Relaxed structures from a DFT study of Ga on Al's site near the interface of Al2O3 on GaN(0001)

They can include metastable forms and reference structures, such as a clean host or a free molecule. Learned potentials proposed many of the starting structures, and made any amorphous part.

A periodic cell (Al51Ga76H4N75O79, charge -1, net moment 1 μB), relaxed in r2SCAN:
285
Lattice="11.4785 0 0 -0.4415 11.47 0 -0.3313 -0.3754 23.6772" pbc="T T T"
N 7.854 5.507 0.03
N 0.793 10.091 0.027
N 8.729 2.466 0.145
N 2.52 4.009 0.076
N 10.95 4.791 0.123
N 6.96 8.56 0.145
N 6.538 0.176 0.222
N 0.331 1.691 0.182
N 4.746 6.268 0.16
N 1.682 7.065 0.245
N 3.904 9.369 0.184
N 10.043 7.834 0.287
N 9.155 10.887 0.283
Ga 5.158 1.49 0.665
Ga 2.155 2.196 0.698
Ga 7.34 3.757 0.685
Ga 4.309 4.471 0.746
Ga 2.542 10.632 0.742
Ga 10.48 3.014 0.773
Ga 1.222 5.248 0.804
Ga 9.569 6.007 0.805
Ga 6.55 6.758 0.772
Ga 3.478 7.576 0.816
Ga 0.341 8.362 0.831
Ga 5.666 9.833 0.826
Ga 10.967 11.341 0.797
Ga 8.295 0.722 0.858
Ga 8.682 9.082 0.888
N 5.183 1.448 2.655
N 2.108 2.205 2.667
N 10.499 2.976 2.72
N 7.389 3.736 2.675
N 4.304 4.493 2.706
N 1.224 5.268 2.742
N 6.526 6.793 2.729
N 2.538 10.626 2.704
N 10.951 11.378 2.737
N 8.284 0.694 2.779
N 9.607 6.019 2.752
N 3.434 7.566 2.751
N 0.351 8.335 2.764
N 8.72 9.093 2.807
N 5.646 9.86 2.76
Ga 3.43 0.941 3.341
Ga 5.634 3.219 3.336
Ga 6.502 0.19 3.37
Ga 0.351 1.701 3.361
Ga 8.722 2.489 3.372
Ga 2.546 3.979 3.359
Ga 10.938 4.753 3.39
Ga 7.836 5.505 3.366
Ga 4.759 6.276 3.359
Ga 1.67 7.048 3.395
Ga 10.056 7.806 3.393
Ga 6.952 8.573 3.409
Ga 3.866 9.361 3.372
Ga 0.794 10.116 3.402
Ga 9.178 10.886 3.402
N 6.514 0.183 5.319
N 3.422 0.937 5.301
N 0.344 1.694 5.318
N 8.736 2.471 5.327
N 5.64 3.225 5.295
N 2.538 3.984 5.318
N 10.939 4.75 5.342
N 7.845 5.518 5.316
N 4.756 6.29 5.312
N 1.661 7.043 5.341
N 10.059 7.808 5.342
N 6.963 8.589 5.35
N 3.864 9.357 5.323
N 0.781 10.106 5.346
N 9.181 10.882 5.348
Ga 4.311 4.5 5.929
Ga 11.388 -0.083 5.995
Ga 8.285 0.682 5.966
Ga 5.182 1.448 5.952
Ga 2.101 2.201 5.974
Ga 10.505 2.963 5.981
Ga 7.403 3.738 5.957
Ga 1.222 5.26 5.989
Ga 9.608 6.024 5.97
Ga 6.526 6.796 5.954
Ga 3.429 7.567 5.953
Ga 0.342 8.321 5.99
Ga 8.742 9.092 5.978
Ga 5.631 9.871 5.963
Ga 2.542 10.63 5.975
N 8.288 0.67 7.92
N 5.171 1.451 7.9
N 2.093 2.199 7.937
N 10.513 2.951 7.944
N 7.409 3.74 7.908
N 4.31 4.511 7.875
N 9.603 6.021 7.921
N 6.537 6.815 7.9
N 3.422 7.574 7.903
N 0.343 8.312 7.944
N 8.761 9.091 7.929
N 5.628 9.884 7.911
N 2.529 10.629 7.925
N -0.079 -0.095 7.951
N 1.213 5.26 7.961
Ga 8.733 2.452 8.545
Ga 5.63 3.234 8.51
Ga 2.567 3.978 8.543
Ga 4.764 6.301 8.491
Ga 6.974 8.618 8.519
Ga 3.859 9.363 8.541
Ga 6.507 0.205 8.561
Ga 3.419 0.931 8.584
Ga 0.345 1.669 8.629
Ga 10.902 4.747 8.581
Ga 7.839 5.528 8.561
Ga 1.673 7.055 8.577
Ga 10.062 7.788 8.588
Ga 0.786 10.084 8.614
Ga 9.19 10.881 8.581
N 5.628 3.253 10.441
N 4.777 6.323 10.416
N 6.481 0.254 10.513
N 3.397 0.924 10.543
N 8.737 2.452 10.487
N 2.599 3.974 10.508
N 7.81 5.534 10.527
N 10.066 7.753 10.545
N 6.985 8.668 10.453
N 3.851 9.375 10.484
N 9.213 10.888 10.53
N 0.341 1.633 10.629
N 10.872 4.743 10.561
N 1.694 7.028 10.566
N 0.797 10.019 10.581
Ga 1.221 5.214 11.003
Ga 10.473 2.928 11.143
Ga 7.39 3.72 11.053
Ga 4.373 4.56 11.071
Ga 6.507 6.871 11.07
Ga 3.484 7.588 11.089
Ga 8.77 9.111 11.091
Ga 5.628 9.926 11.063
Ga 8.276 0.669 11.182
Ga 5.137 1.523 11.178
Ga 2.118 2.212 11.196
Ga 2.534 10.611 11.205
Ga 9.533 6.019 11.276
Ga 0.336 8.236 11.253
Ga -0.514 11.271 11.298
H 8.303 0.614 12.716
O 1.107 5.025 12.84
O 6.575 7.39 12.838
O 7.316 3.367 12.881
O 4.779 4.789 12.917
O 3.876 7.514 12.895
O 9.069 8.966 12.926
O 5.331 10.004 12.882
O 4.769 1.951 12.961
O 1.836 2.447 13.039
O 10.399 3 13.09
O 9.024 6.134 13.14
O -0.254 10.707 13.098
O 2.554 10.836 13.092
O 0.22 7.854 13.17
Al 5.607 3.321 13.746
Al 8.134 7.676 13.66
Al 0.52 3.582 13.788
Al 5.289 8.391 13.806
Al 8.733 2.906 13.885
Al 4.027 6.071 13.918
Al 0.837 6.377 13.935
Al 4.161 10.904 13.942
Al 10.567 9.199 14.067
Al 1.133 11.138 14.297
Al 2.869 2.398 14.501
O 8.658 1.337 14.757
O -0.29 5.238 14.831
O 2.425 6.2 14.763
Al 9.338 5.74 14.912
O 6.962 8.627 14.855
O 5.545 0.472 15.011
O 4.123 3.612 14.992
O 4.246 9.428 14.976
O 5.077 6.863 15.067
O 9.648 7.629 15.104
O 3.059 0.744 15.211
O 0.425 0.785 15.171
O 6.648 2.981 15.232
O 8.974 4.021 15.185
O 0.719 9.63 15.231
O 9.443 10.248 15.22
Al 10.151 0.503 15.364
O 1.377 3.143 15.353
Al 7.029 1.18 15.594
O 7.525 5.946 15.654
Al 7.959 9.646 15.943
Al 6.499 7.323 16.125
Al 7.46 4.225 16.291
Al 4.506 0.844 16.497
Al 2.42 6.493 16.509
Al 0.635 1.979 16.624
Al -0.164 5.071 16.634
O 7.256 11.1 16.561
Al 4.345 3.967 16.721
Al 4.07 9.164 16.664
O 10.335 1.439 16.839
O 2.59 8.217 16.846
O 0.747 6.498 16.91
Al 0.982 9.105 16.885
O 9.724 5.833 16.958
Al 9.62 7.617 17.015
O 7.969 8.276 17.081
O 6.151 1.446 17.211
O 3.816 2.371 17.268
O 5.331 8.065 17.349
O 5.921 4.53 17.365
O 3.231 5.216 17.411
O 10.774 8.903 17.425
O -0.016 3.554 17.497
O 3.981 10.761 17.459
O 8.505 3.823 17.774
Al 9.57 2.465 18.021
Al 7.151 0.377 18.083
O 1.524 1.397 18.108
O 1.564 9.861 18.464
Al 9.054 5.372 18.693
O 8.503 1.194 18.756
Al 3.271 2.323 18.947
O 9.698 7.24 18.999
Al 5.072 7.689 19.063
Al 10.269 9.301 19.106
Al 1.535 -0.02 19.198
Al 5.88 4.653 19.193
O 5.91 10.799 19.25
O 2.117 3.686 19.332
O 8.681 10.119 19.328
O -0.625 11.019 19.28
Al 0.301 3.488 19.384
O 10.71 4.979 19.423
Al 2.931 5.318 19.371
O 4.642 6.027 19.416
O 3.748 8.824 19.417
Al 4.096 10.664 19.361
O 10.574 2.201 19.496
O 1.682 6.648 19.457
O 3.396 0.612 19.594
Al 1.948 8.452 19.644
Al 9.875 0.501 19.665
O 4.768 3.303 19.652
O 7.519 5.239 19.684
Al -0.19 6.677 19.806
O 6.497 8.104 19.936
Al 7.119 9.693 19.861
O 0.122 8.51 20.065
O 1.579 -0.28 21.124
O 6.655 2.029 21.241
O 0.528 3.644 21.304
O 3.045 5.134 21.296
O 3.975 10.626 21.319
O 9.377 0.584 21.395
O 3.384 2.292 21.542
Al 5.209 2.948 21.535
O 8.96 3.931 21.546
O 5.804 4.774 21.513
O 10.793 6.329 21.548
O 2.041 8.653 21.465
Al 7.596 5.161 21.64
O 7.245 9.765 21.63
Al 3.16 0.462 21.672
O 8.02 6.939 21.718
O 4.827 7.647 21.736
O 10.031 9.253 21.729
Al 0.477 9.593 21.76
Ga 8.31 2.121 21.904
Al 2.223 3.65 21.87
Al 10.606 4.537 21.925
Al 6.627 8.081 21.889
Al 4.475 5.9 21.979
Al 3.663 9.009 22.011
Al 9.632 7.526 22.141
Al 8.775 10.462 22.146
H -0.03 1.293 22.837
H 6.243 -0.231 22.878
H 1.347 6.715 22.902
N 3.09 0.514 23.641
N 5.26 2.871 23.626

A periodic cell (Al51Ga76H4N75O79), relaxed in r2SCAN:
285
Lattice="11.4785 0 0 -0.4415 11.47 0 -0.3313 -0.3754 23.6772" pbc="T T T"
N 7.857 5.504 0.037
N 0.795 10.088 0.031
N 8.733 2.462 0.148
N 2.523 4.006 0.077
N 10.952 4.787 0.123
N 6.963 8.557 0.148
N 6.54 0.173 0.226
N 0.334 1.688 0.186
N 4.748 6.265 0.164
N 1.684 7.062 0.248
N 3.905 9.365 0.185
N 10.046 7.83 0.29
N 9.156 10.885 0.284
Ga 5.16 1.486 0.665
Ga 2.159 2.194 0.696
Ga 7.343 3.753 0.684
Ga 4.312 4.468 0.745
Ga 2.546 10.628 0.739
Ga 10.483 3.012 0.771
Ga 1.224 5.244 0.8
Ga 9.572 6.003 0.802
Ga 6.553 6.755 0.77
Ga 3.481 7.573 0.814
Ga 0.343 8.358 0.83
Ga 5.668 9.829 0.823
Ga 10.968 11.336 0.795
Ga 8.298 0.719 0.856
Ga 8.684 9.079 0.885
N 5.186 1.443 2.657
N 2.112 2.202 2.667
N 10.503 2.973 2.72
N 7.394 3.732 2.677
N 4.307 4.49 2.708
N 1.227 5.264 2.741
N 6.529 6.789 2.73
N 2.541 10.623 2.704
N 10.954 11.375 2.737
N 8.288 0.69 2.779
N 9.611 6.015 2.752
N 3.437 7.563 2.751
N 0.354 8.331 2.764
N 8.723 9.09 2.807
N 5.649 9.856 2.759
Ga 3.433 0.937 3.337
Ga 5.638 3.215 3.332
Ga 6.506 0.186 3.366
Ga 0.354 1.697 3.357
Ga 8.726 2.485 3.369
Ga 2.548 3.976 3.356
Ga 10.942 4.75 3.386
Ga 7.839 5.502 3.362
Ga 4.762 6.273 3.355
Ga 1.673 7.044 3.391
Ga 10.059 7.802 3.389
Ga 6.955 8.569 3.404
Ga 3.869 9.357 3.368
Ga 0.796 10.112 3.399
Ga 9.181 10.883 3.398
N 6.517 0.18 5.314
N 3.424 0.934 5.298
N 0.347 1.69 5.314
N 8.74 2.468 5.324
N 5.643 3.222 5.292
N 2.54 3.981 5.315
N 10.942 4.746 5.339
N 7.848 5.515 5.312
N 4.759 6.287 5.308
N 1.664 7.039 5.338
N 10.063 7.805 5.338
N 6.966 8.586 5.346
N 3.866 9.354 5.319
N 0.784 10.103 5.342
N 9.185 10.879 5.344
Ga 5.185 1.445 5.947
Ga 4.314 4.497 5.924
Ga 6.529 6.793 5.949
Ga 3.432 7.565 5.948
Ga 11.391 -0.087 5.99
Ga 8.288 0.679 5.96
Ga 2.104 2.198 5.971
Ga 10.509 2.96 5.977
Ga 7.406 3.735 5.951
Ga 1.225 5.257 5.985
Ga 9.611 6.021 5.965
Ga 0.345 8.318 5.985
Ga 8.746 9.089 5.973
Ga 5.634 9.868 5.957
Ga 2.545 10.627 5.971
N -0.074 -0.099 7.945
N 8.292 0.666 7.912
N 5.175 1.448 7.892
N 2.096 2.196 7.931
N 10.518 2.948 7.938
N 7.414 3.736 7.901
N 4.314 4.508 7.867
N 9.607 6.017 7.914
N 6.541 6.811 7.892
N 3.426 7.57 7.896
N 0.347 8.309 7.938
N 8.765 9.087 7.922
N 5.632 9.879 7.903
N 2.533 10.626 7.919
N 1.217 5.256 7.956
Ga 8.737 2.448 8.54
Ga 5.634 3.23 8.503
Ga 2.572 3.975 8.539
Ga 4.768 6.298 8.486
Ga 6.977 8.614 8.513
Ga 3.863 9.36 8.536
Ga 6.511 0.2 8.553
Ga 3.423 0.928 8.579
Ga 0.349 1.665 8.625
Ga 10.904 4.745 8.576
Ga 7.842 5.525 8.555
Ga 1.677 7.052 8.572
Ga 10.066 7.784 8.583
Ga 0.79 10.08 8.609
Ga 9.194 10.877 8.576
N 5.631 3.251 10.43
N 4.78 6.319 10.407
N 6.988 8.665 10.444
N 6.486 0.249 10.501
N 3.4 0.922 10.534
N 8.741 2.449 10.478
N 2.601 3.972 10.499
N 7.814 5.531 10.517
N 10.069 7.75 10.536
N 3.854 9.373 10.475
N 9.217 10.884 10.522
N 0.345 1.632 10.621
N 10.876 4.741 10.551
N 1.698 7.026 10.556
N 0.801 10.016 10.572
Ga 7.393 3.717 11.047
Ga 1.225 5.213 10.999
Ga 10.476 2.925 11.139
Ga 4.378 4.556 11.065
Ga 6.51 6.868 11.067
Ga 3.489 7.585 11.083
Ga 8.773 9.107 11.088
Ga 5.632 9.922 11.059
Ga 8.279 0.666 11.176
Ga 5.144 1.519 11.168
Ga 2.123 2.209 11.195
Ga 0.34 8.234 11.248
Ga 2.538 10.608 11.2
Ga 9.535 6.018 11.27
Ga -0.511 11.268 11.294
H 8.309 0.608 12.71
O 1.108 5.026 12.831
O 6.583 7.388 12.83
O 4.782 1.94 12.946
O 7.32 3.366 12.87
O 4.779 4.782 12.907
O 3.881 7.51 12.885
O 9.076 8.962 12.917
O 5.332 10.003 12.873
O 1.839 2.449 13.033
O 10.401 3.002 13.077
O 9.034 6.131 13.128
O -0.248 10.707 13.089
O 2.556 10.833 13.081
O 0.227 7.851 13.156
Al 5.609 3.312 13.739
Al 8.141 7.673 13.658
Al 0.519 3.586 13.785
Al 5.294 8.39 13.802
Al 8.734 2.903 13.881
Al 4.033 6.068 13.912
Al 0.843 6.377 13.932
Al 4.162 10.906 13.938
Al 10.572 9.198 14.065
Al 1.136 11.134 14.296
Al 2.862 2.395 14.505
O 8.663 1.332 14.748
O -0.283 5.234 14.824
O 2.432 6.197 14.755
O 6.967 8.626 14.848
Al 9.345 5.737 14.905
O 5.55 0.471 15.007
O 4.126 3.603 14.983
O 4.25 9.427 14.968
O 5.083 6.861 15.058
O 9.652 7.625 15.093
O 3.063 0.737 15.2
O 0.429 0.78 15.171
O 6.656 2.978 15.221
O 8.981 4.019 15.179
O 0.718 9.621 15.222
O 9.446 10.245 15.213
O 1.374 3.14 15.349
Al 10.154 0.501 15.365
Al 7.035 1.177 15.589
O 7.532 5.945 15.642
Al 7.962 9.644 15.938
Al 6.504 7.321 16.119
Al 7.465 4.224 16.282
Al 4.512 0.842 16.492
Al 2.427 6.493 16.502
Al 0.635 1.98 16.626
Al -0.156 5.074 16.63
O 7.262 11.099 16.559
Al 4.346 3.965 16.712
Al 4.076 9.164 16.658
O 10.336 1.444 16.837
O 2.597 8.216 16.841
O 0.75 6.508 16.892
Al 0.984 9.094 16.879
O 9.73 5.83 16.955
Al 9.623 7.614 17.01
O 7.972 8.273 17.075
O 6.155 1.446 17.205
O 3.817 2.368 17.26
O 5.334 8.061 17.345
O 5.922 4.53 17.354
O 3.231 5.212 17.407
O 10.774 8.902 17.421
O -0.003 3.559 17.498
O 3.984 10.759 17.457
O 8.505 3.822 17.77
Al 9.564 2.461 18.022
Al 7.151 0.374 18.08
O 1.529 1.398 18.108
O 1.565 9.855 18.462
Al 9.056 5.369 18.69
O 8.502 1.189 18.758
Al 3.268 2.317 18.936
O 9.7 7.234 18.998
Al 5.074 7.686 19.058
Al 10.273 9.3 19.101
Al 1.538 -0.025 19.195
Al 5.882 4.647 19.179
O 5.912 10.796 19.248
O 2.121 3.682 19.34
O 8.686 10.116 19.339
O -0.622 11.019 19.28
Al 0.303 3.485 19.381
O 10.708 4.974 19.433
Al 2.931 5.317 19.368
O 4.645 6.022 19.415
O 3.75 8.82 19.422
Al 4.098 10.661 19.359
O 10.573 2.2 19.494
O 1.679 6.644 19.453
O 3.397 0.609 19.598
O 4.772 3.298 19.65
Al 1.948 8.448 19.643
Al 9.877 0.499 19.667
O 7.519 5.231 19.685
Al -0.191 6.674 19.808
O 6.497 8.1 19.938
Al 7.12 9.69 19.861
O 0.12 8.509 20.068
O 1.58 -0.283 21.128
O 6.655 2.021 21.253
O 0.53 3.635 21.308
O 3.045 5.134 21.299
O 3.978 10.624 21.324
O 9.38 0.585 21.4
Al 5.21 2.946 21.528
O 5.804 4.768 21.525
O 2.041 8.648 21.467
O 3.393 2.29 21.551
O 8.959 3.924 21.552
Al 7.595 5.155 21.634
O 10.795 6.327 21.553
O 7.245 9.762 21.633
Al 3.163 0.46 21.668
O 8.021 6.933 21.722
O 4.83 7.643 21.743
O 10.034 9.251 21.739
Al 0.478 9.589 21.758
Ga 8.312 2.117 21.904
Al 2.227 3.647 21.865
Al 10.608 4.533 21.919
Al 6.629 8.077 21.885
Al 4.477 5.897 21.979
Al 3.664 9.005 22.007
Al 9.633 7.522 22.141
Al 8.775 10.459 22.143
H -0.026 1.29 22.842
H 6.246 -0.234 22.882
H 1.349 6.713 22.905
N 3.092 0.512 23.646
N 5.263 2.867 23.638

A periodic cell (Al51Ga76H4N75O79), relaxed in HSE06:
285
Lattice="11.4785 0 0 -0.4415 11.47 0 -0.3313 -0.3754 23.6772" pbc="T T T"
N 7.854 5.508 0.045
N 0.793 10.092 0.039
N 2.52 4.009 0.08
N 10.95 4.79 0.128
N 6.537 0.177 0.235
N 0.331 1.692 0.197
N 8.73 2.465 0.157
N 4.744 6.27 0.17
N 6.959 8.562 0.154
N 3.902 9.369 0.187
N 1.68 7.066 0.257
N 10.043 7.833 0.294
N 9.154 10.889 0.285
Ga 5.157 1.49 0.671
Ga 2.155 2.198 0.701
Ga 7.341 3.757 0.689
Ga 4.307 4.473 0.748
Ga 2.543 10.632 0.742
Ga 10.48 3.016 0.779
Ga 1.222 5.248 0.804
Ga 9.57 6.007 0.805
Ga 6.55 6.759 0.774
Ga 3.478 7.578 0.819
Ga 0.339 8.362 0.835
Ga 5.663 9.833 0.828
Ga 10.965 11.34 0.8
Ga 8.296 0.722 0.862
Ga 8.682 9.084 0.886
N 5.183 1.448 2.663
N 2.11 2.207 2.673
N 10.501 2.978 2.728
N 7.391 3.737 2.683
N 4.304 4.495 2.712
N 1.225 5.268 2.746
N 6.527 6.794 2.734
N 2.539 10.627 2.708
N 10.952 11.379 2.742
N 8.286 0.694 2.785
N 9.609 6.019 2.755
N 3.434 7.568 2.756
N 0.351 8.335 2.77
N 8.721 9.095 2.809
N 5.645 9.86 2.764
Ga 3.43 0.941 3.342
Ga 5.635 3.221 3.335
Ga 6.504 0.19 3.37
Ga 0.352 1.701 3.361
Ga 8.724 2.49 3.373
Ga 2.546 3.981 3.361
Ga 10.94 4.755 3.39
Ga 7.837 5.507 3.364
Ga 4.76 6.278 3.358
Ga 1.671 7.049 3.395
Ga 10.056 7.807 3.392
Ga 6.953 8.574 3.407
Ga 3.866 9.362 3.372
Ga 0.794 10.117 3.403
Ga 9.179 10.886 3.402
N 6.516 0.185 5.318
N 3.422 0.939 5.302
N 0.346 1.695 5.318
N 8.738 2.473 5.328
N 5.64 3.227 5.295
N 2.538 3.986 5.319
N 10.941 4.752 5.343
N 7.847 5.52 5.314
N 4.757 6.292 5.312
N 1.662 7.045 5.342
N 10.061 7.81 5.341
N 6.965 8.591 5.348
N 3.865 9.359 5.323
N 0.783 10.108 5.346
N 9.184 10.883 5.348
Ga 5.184 1.45 5.949
Ga 4.312 4.502 5.927
Ga 11.39 -0.082 5.993
Ga 8.287 0.684 5.962
Ga 2.103 2.203 5.974
Ga 10.507 2.965 5.979
Ga 7.404 3.741 5.952
Ga 1.223 5.263 5.988
Ga 9.609 6.026 5.967
Ga 6.528 6.798 5.951
Ga 3.43 7.569 5.952
Ga 0.343 8.323 5.987
Ga 8.744 9.094 5.975
Ga 5.632 9.873 5.959
Ga 2.543 10.632 5.974
N -0.075 -0.093 7.948
N 8.292 0.672 7.914
N 5.174 1.453 7.895
N 2.096 2.202 7.934
N 10.518 2.954 7.939
N 7.412 3.742 7.9
N 4.312 4.513 7.87
N 9.607 6.023 7.916
N 6.54 6.816 7.894
N 3.425 7.575 7.9
N 0.347 8.314 7.94
N 8.764 9.093 7.924
N 5.631 9.884 7.905
N 2.532 10.631 7.922
N 1.216 5.262 7.959
Ga 8.736 2.456 8.537
Ga 5.633 3.237 8.502
Ga 2.57 3.981 8.542
Ga 4.768 6.302 8.488
Ga 6.977 8.619 8.513
Ga 3.863 9.366 8.537
Ga 6.511 0.205 8.553
Ga 3.421 0.934 8.581
Ga 0.348 1.672 8.628
Ga 10.904 4.75 8.577
Ga 7.842 5.53 8.555
Ga 1.676 7.057 8.574
Ga 10.065 7.79 8.583
Ga 0.79 10.085 8.611
Ga 9.193 10.882 8.576
N 5.631 3.259 10.428
N 4.782 6.322 10.41
N 6.989 8.671 10.444
N 6.487 0.252 10.499
N 3.398 0.93 10.536
N 8.741 2.461 10.472
N 2.6 3.98 10.502
N 7.813 5.537 10.517
N 10.07 7.756 10.536
N 3.853 9.379 10.476
N 9.218 10.889 10.523
N 0.345 1.639 10.624
N 10.876 4.747 10.551
N 1.698 7.031 10.557
N 0.803 10.021 10.575
Ga 7.391 3.722 11.047
Ga 1.223 5.219 11.003
Ga 10.474 2.933 11.14
Ga 4.377 4.56 11.069
Ga 6.513 6.875 11.066
Ga 3.491 7.59 11.081
Ga 8.774 9.113 11.088
Ga 5.631 9.927 11.058
Ga 8.281 0.677 11.165
Ga 5.147 1.525 11.162
Ga 2.123 2.218 11.201
Ga 0.34 8.238 11.249
Ga 2.539 10.616 11.204
Ga 9.534 6.024 11.268
Ga -0.509 11.273 11.293
H 8.322 0.643 12.704
O 1.095 5.033 12.834
O 6.591 7.396 12.829
O 4.799 1.938 12.935
O 7.316 3.373 12.87
O 4.765 4.778 12.917
O 3.889 7.512 12.881
O 9.082 8.966 12.916
O 5.331 10.001 12.873
O 1.84 2.463 13.041
O 10.395 3.008 13.078
O 9.035 6.139 13.129
O -0.242 10.712 13.09
O 2.559 10.838 13.089
O 0.229 7.854 13.159
Al 5.603 3.306 13.741
Al 8.148 7.679 13.658
Al 0.511 3.592 13.786
Al 5.301 8.39 13.801
Al 8.723 2.905 13.883
Al 4.036 6.078 13.91
Al 0.839 6.38 13.938
Al 4.166 10.899 13.937
Al 10.576 9.207 14.062
Al 1.134 11.137 14.304
Al 2.842 2.399 14.524
O 8.66 1.334 14.749
O -0.289 5.237 14.825
O 2.434 6.2 14.752
O 6.973 8.627 14.846
Al 9.338 5.742 14.908
O 5.538 0.473 15.006
O 4.123 3.585 14.995
O 4.257 9.426 14.971
O 5.088 6.87 15.053
O 9.643 7.627 15.097
O 3.05 0.744 15.212
O 0.424 0.782 15.178
O 6.659 2.978 15.219
O 8.972 4.025 15.176
O 0.714 9.624 15.228
O 9.449 10.25 15.21
Al 10.151 0.505 15.366
O 1.356 3.143 15.353
Al 7.028 1.174 15.584
O 7.528 5.947 15.657
Al 7.969 9.643 15.931
Al 6.506 7.329 16.117
Al 7.465 4.225 16.285
Al 4.508 0.839 16.493
Al 2.428 6.488 16.502
O 7.263 11.096 16.547
Al 0.628 1.979 16.633
Al -0.161 5.071 16.628
Al 4.347 3.955 16.722
Al 4.074 9.16 16.659
O 10.334 1.45 16.835
O 2.593 8.214 16.837
O 0.752 6.5 16.886
Al 0.98 9.087 16.88
O 9.729 5.829 16.956
Al 9.616 7.611 17.012
O 7.971 8.279 17.073
O 6.155 1.435 17.198
O 3.818 2.361 17.275
O 5.331 8.059 17.347
O 5.921 4.518 17.362
O 3.233 5.209 17.408
O 10.772 8.894 17.425
O -0.008 3.561 17.504
O 3.981 10.755 17.458
O 8.508 3.822 17.771
Al 9.563 2.46 18.023
Al 7.153 0.363 18.069
O 1.52 1.402 18.121
O 1.556 9.85 18.463
O 8.504 1.179 18.747
Al 9.056 5.364 18.694
Al 3.264 2.319 18.95
O 9.697 7.225 18.995
Al 5.069 7.69 19.062
Al 10.276 9.303 19.102
Al 1.535 -0.027 19.199
Al 5.879 4.65 19.186
O 5.911 10.794 19.244
O 2.117 3.684 19.349
O -0.626 11.02 19.285
Al 0.298 3.483 19.384
O 10.705 4.971 19.439
Al 2.931 5.317 19.373
O 4.643 6.026 19.416
O 3.743 8.821 19.424
O 8.688 10.112 19.354
Al 4.093 10.659 19.357
O 10.564 2.201 19.496
O 1.675 6.645 19.456
O 3.39 0.606 19.599
Al 1.941 8.449 19.647
Al 9.871 0.498 19.669
O 4.766 3.306 19.66
O 7.519 5.225 19.69
Al -0.198 6.672 19.81
O 6.486 8.109 19.947
Al 7.118 9.693 19.869
O 0.113 8.506 20.073
O 1.577 -0.285 21.13
O 6.652 2.041 21.267
O 0.527 3.639 21.313
O 3.047 5.135 21.303
O 3.971 10.624 21.323
O 9.369 0.587 21.4
Al 5.206 2.955 21.537
O 5.802 4.776 21.531
O 2.034 8.65 21.468
O 3.389 2.289 21.552
O 8.956 3.927 21.566
Al 7.593 5.158 21.641
O 10.786 6.328 21.555
O 7.245 9.762 21.639
Al 3.159 0.458 21.671
O 8.015 6.936 21.729
O 4.824 7.646 21.75
O 10.036 9.252 21.749
Al 0.476 9.592 21.764
Ga 8.308 2.122 21.914
Al 2.225 3.649 21.865
Al 10.605 4.536 21.922
Al 6.624 8.08 21.892
Al 4.475 5.9 21.985
Al 3.657 9.008 22.007
Al 9.628 7.525 22.145
Al 8.776 10.46 22.143
H 6.242 -0.231 22.894
H -0.03 1.295 22.856
H 1.344 6.718 22.917
N 5.258 2.872 23.648
N 3.089 0.516 23.651
